Computed values

| Compound | Case | Functional | Remark | Schottky barrier height change for electrons relative to the clean interface [eV] |
|---|---|---|---|---|
| Sb_Si substitutional impurity at the CoSi$_2$(001)∥Si(001) interface, half-monolayer Co structure | impurity sheet density 1.69×10¹⁴ cm⁻² | HSE06 hybrid DFT | an idealized interface; the same calculation in r2SCAN failed its lab check | -0.01 |